First-principles data

Formula	Symmetry	Case	measured	Method	Remark	Result
CoVSi	I$\bar{4}$m2, no. 119	Ta on the vanadium site (Ta$_\text{V}$), at a (001) biaxial strain of -1% (ordered structure's axes), site fraction 1/8	-	PET-OMAD-S (machine-learned potential)	-	substitution energy 0.04 eV
Mg3Se2S	Cmc21	-	-	DFT (PBEsol)	-	lattice constant a 12.47 Å; lattice constant b 7.192 Å; lattice constant c 6.653 Å; density 2.926 g/cm³; mean distance to the nearest neighbour 2.488 Å; shortest distance between two atoms 2.449 Å
fcc palladium(111)	-	slab thickness = 9.0 Å	Pd (fcc, Fm-3m): mean surface energy 2.1 J/m²	WC	doubtful: it includes the strain energy of another functional's geometry	surface energy 1.63 J/m2
TiSnS4	Imma	(110) surface, 7.6 Å film	-	DFT (PBE)	-	electron affinity 5.57 eV
V$_2$ZrCN$_2$(11$\bar{2}$0)	P3m1, no. 156	slab thickness = 4.5 Å	-	DFT (PBEsol)	-	surface energy 2.61 J/m2
sodium antimonite(001)	C2/c, no. 15	slab thickness = 4.4 Å	-	DFT (PBEsol)	-	electron affinity 2.52 eV
In$_3$Ag$_4$Au	P$\bar{6}$m2, no. 187	Mg on the In site (Mg$_\text{In}$) (next to 12 In), 1 out of 12	-	DFT (PBEsol)	doubtful	substitution energy -0.48 eV
NbTaAl$_2$O$_8$	Cm, no. 8	-	-	HSE06 hybrid DFT	-	computed band gap 4.64 eV